Simulation summary

crystal & case & theory & remark & ΔEf [eV] \\
\hline
germanium monohydride (GeH) & neutral H vacancy (V_H) in a sheet, 36-atom cell, Ge-rich & PBEsol & doubtful & 1.36 \\